Calculated properties

Compound; Symmetry; Method; Result
Ti5In2Sn; I4/mmm, #139; r²SCAN; magnetic moment 0.0 μB/atom
ScIrSi; Pnma; r²SCAN; "shear modulus G 98 GPa; elastic modulus (E) 249 GPa"
LaRhSe3; Pnma, #62; AMSET without the carriers' screening of phonons (r2SCAN's bands fitted to HSE06's, with spin-orbit coupling); "POP share of the total electron scattering rate at 600 K (pure crystal) 97 %; n-type power factor anisotropy at 600 K (AMSET, best-axis peak over worst-axis value at the same doping) 2.2; (S²σ)_max along the best-performing axis (n-type, T = 600 K, AMSET) 43.7 μW/(cm K²); n-type electrical conductivity from AMSET at a carrier density of 10¹⁹ cm⁻³ and T = 600 K 29 S/cm; electron mobility at n = 10¹⁹ cm⁻³ and 600 K (AMSET) 18 cm² V⁻¹ s⁻¹"
YScS3; Pnma, #62; r²SCAN; E_f -2.3 eV atom⁻¹